Calculated properties

formula & space group & case & theory & remark & result \\
\hline
triclinic RbZnBP$_2$O$_8$ & No. 2 & holes & r²SCAN+SOC & The holes are so heavy that they may hop rather than move in bands, which the calculation assumes & Seebeck coefficient at 600 K (doping 1e+18 per cm³) 845 μV/K; Seebeck coefficient at 600 K (doping 1e+19 per cm³) 647 μV/K; Seebeck coefficient at 600 K (doping 1e+20 per cm³) 448 μV/K; Seebeck coefficient at 600 K (doping 1e+21 per cm³) 250 μV/K \\
Zn3BeO4 & Pmn21 & electrons & r²SCAN+SOC & - & Seebeck coefficient at 600 K (doping 1e+18 per cm³) -428 μV/K; Seebeck coefficient at 600 K (doping 1e+19 per cm³) -236 μV/K; Seebeck coefficient at 600 K (doping 1e+20 per cm³) -84 μV/K \\
monoclinic Zr$_3$Sn$_2$S$_8$ & No. 12 & holes & r²SCAN+SOC & The undoped crystal's own electrons and holes change the coefficient by 10 μV/K or more up to 10¹⁸ per cm³ at 600 K and up to 10¹⁹ at 900 K, and the second set's often at heavier doping and lower temperature too. Those values hang on the gap, and on giving electrons and holes the same relaxation time. r2SCAN usually makes a gap too narrow. HSE06 gives these bands a gap of 1.03 eV & Seebeck coefficient at 600 K (doping 1e+18 per cm³) 574 μV/K; Seebeck coefficient at 600 K (doping 1e+19 per cm³) 399 μV/K; Seebeck coefficient at 600 K (doping 1e+20 per cm³) 211 μV/K; Seebeck coefficient at 600 K (doping 1e+21 per cm³) 78 μV/K \\
chalcopyrite MgGeAs$_2$ & - & holes & HSE06+SOC & - & Seebeck coefficient at 600 K (doping 1e+18 per cm³) 534 μV/K; Seebeck coefficient at 600 K (doping 1e+19 per cm³) 344 μV/K; Seebeck coefficient at 600 K (doping 1e+20 per cm³) 191 μV/K; Seebeck coefficient at 600 K (doping 1e+21 per cm³) 82 μV/K \\
monoclinic Sr$_2$ZnBiP & No. 11 & holes & r²SCAN+SOC & The undoped crystal's own electrons and holes change the coefficient by 10 μV/K or more up to 10¹⁸ per cm³ at 600 K and up to 10¹⁹ at 900 K, and the second set's often at heavier doping and lower temperature too. Those values hang on the gap, and on giving electrons and holes the same relaxation time. r2SCAN usually makes a gap too narrow. HSE06 gives these bands a gap of 0.68 eV & Seebeck coefficient at 600 K (doping 1e+18 per cm³) 347 μV/K; Seebeck coefficient at 600 K (doping 1e+19 per cm³) 230 μV/K; Seebeck coefficient at 600 K (doping 1e+20 per cm³) 92 μV/K \\
rhombohedral LaLuO$_3$ & No. 148 & negative charge carriers (e⁻) & HSE06+SOC & - & Seebeck coefficient at 600 K (doping 1e+18 per cm³) -528 μV/K; Seebeck coefficient at 600 K (doping 1e+19 per cm³) -334 μV/K; Seebeck coefficient at 600 K (doping 1e+20 per cm³) -166 μV/K; Seebeck coefficient at 600 K (doping 1e+21 per cm³) -99 μV/K \\
thortveitite-type Sc$_2$Ge$_2$O$_7$ & - & negative charge carriers (e⁻) & r²SCAN+SOC & - & Seebeck coefficient at 600 K (doping 1e+18 per cm³) -727 μV/K; Seebeck coefficient at 600 K (doping 1e+19 per cm³) -529 μV/K; Seebeck coefficient at 600 K (doping 1e+20 per cm³) -334 μV/K; Seebeck coefficient at 600 K (doping 1e+21 per cm³) -157 μV/K \\
hexagonal Rh$_6$Sn$_5$B$_2$ & No. 189 & negative charge carriers (e⁻) & HSE06+SOC & - & Seebeck coefficient at 600 K (doping 1e+18 per cm³) 6 μV/K; Seebeck coefficient at 600 K (doping 1e+19 per cm³) 6 μV/K; Seebeck coefficient at 600 K (doping 1e+20 per cm³) 5 μV/K; Seebeck coefficient at 600 K (doping 1e+21 per cm³) -1 μV/K \\
triclinic KC$_6$O$_3$NH$_2$Cl$_2$ & No. 2 & negative charge carriers (e⁻) & r²SCAN+SOC & The undoped crystal's own electrons and holes change the coefficient by 10 μV/K or more up to 10¹⁸ per cm³ at 900 K, and the second set's often at heavier doping and lower temperature too. Those values hang on the gap, and on giving electrons and holes the same relaxation time. r2SCAN usually makes a gap too narrow. HSE06 gives these bands a gap of 2.19 eV; The electrons are so heavy that they may hop rather than move in bands, which the calculation assumes & Seebeck coefficient at 600 K (doping 1e+18 per cm³) -754 μV/K; Seebeck coefficient at 600 K (doping 1e+19 per cm³) -556 μV/K; Seebeck coefficient at 600 K (doping 1e+20 per cm³) -357 μV/K; Seebeck coefficient at 600 K (doping 1e+21 per cm³) -157 μV/K \\
rhombohedral Sr$_3$ZnPtO$_6$ & No. 167 & negative charge carriers (e⁻) & r²SCAN+SOC & The electrons are so heavy that they may hop rather than move in bands, which the calculation assumes & Seebeck coefficient at 600 K (doping 1e+18 per cm³) -872 μV/K; Seebeck coefficient at 600 K (doping 1e+19 per cm³) -673 μV/K; Seebeck coefficient at 600 K (doping 1e+20 per cm³) -475 μV/K; Seebeck coefficient at 600 K (doping 1e+21 per cm³) -276 μV/K \\
tetragonal In$_2$GaAs$_3$ & No. 119 & holes & HSE06+SOC & - & Seebeck coefficient at 600 K (doping 1e+18 per cm³) 524 μV/K; Seebeck coefficient at 600 K (doping 1e+19 per cm³) 345 μV/K; Seebeck coefficient at 600 K (doping 1e+20 per cm³) 175 μV/K; Seebeck coefficient at 600 K (doping 1e+21 per cm³) 73 μV/K \\
AuInS2 & P63/mmc & holes & r²SCAN+SOC & The undoped crystal's own electrons and holes change the coefficient by 10 μV/K or more up to 10¹⁸ per cm³ at 900 K, and the second set's often at heavier doping and lower temperature too. Those values hang on the gap, and on giving electrons and holes the same relaxation time. r2SCAN usually makes a gap too narrow. HSE06 gives these bands a gap of 1.82 eV & Seebeck coefficient at 600 K (doping 1e+18 per cm³) 729 μV/K; Seebeck coefficient at 600 K (doping 1e+19 per cm³) 531 μV/K; Seebeck coefficient at 600 K (doping 1e+20 per cm³) 333 μV/K; Seebeck coefficient at 600 K (doping 1e+21 per cm³) 141 μV/K \\
orthorhombic ordered CaTe$_{0.8}$Se$_{0.2}$ & No. 71 & holes & HSE06+SOC & - & Seebeck coefficient at 600 K (doping 1e+18 per cm³) 515 μV/K; Seebeck coefficient at 600 K (doping 1e+19 per cm³) 323 μV/K; Seebeck coefficient at 600 K (doping 1e+20 per cm³) 157 μV/K; Seebeck coefficient at 600 K (doping 1e+21 per cm³) 42 μV/K \\
AgC3N2H6S & P-1 & holes & HSE06+SOC & - & Seebeck coefficient at 600 K (doping 1e+18 per cm³) 778 μV/K; Seebeck coefficient at 600 K (doping 1e+19 per cm³) 580 μV/K; Seebeck coefficient at 600 K (doping 1e+20 per cm³) 382 μV/K; Seebeck coefficient at 600 K (doping 1e+21 per cm³) 186 μV/K \\
hexagonal YbAuBi & No. 186 & holes & r²SCAN+SOC & The undoped crystal's own electrons and holes change the coefficient by 10 μV/K or more up to 10²¹ per cm³ at 300 K, up to 10²¹ at 600 K and up to 10²¹ at 900 K, and the second set's often at heavier doping and lower temperature too. Those values, of which some even have their sign reversed, hang on the overlap, and on giving electrons and holes the same relaxation time. r2SCAN can close a real gap & Seebeck coefficient at 600 K (doping 1e+18 per cm³) -105 μV/K; Seebeck coefficient at 600 K (doping 1e+19 per cm³) -106 μV/K; Seebeck coefficient at 600 K (doping 1e+20 per cm³) -107 μV/K; Seebeck coefficient at 600 K (doping 1e+21 per cm³) -117 μV/K \\
K3NaCr2O8 & P-3m1 & holes & r²SCAN+SOC & The holes are so heavy that they may hop rather than move in bands, which the calculation assumes & Seebeck coefficient at 600 K (doping 1e+18 per cm³) 864 μV/K; Seebeck coefficient at 600 K (doping 1e+19 per cm³) 665 μV/K; Seebeck coefficient at 600 K (doping 1e+20 per cm³) 467 μV/K; Seebeck coefficient at 600 K (doping 1e+21 per cm³) 269 μV/K \\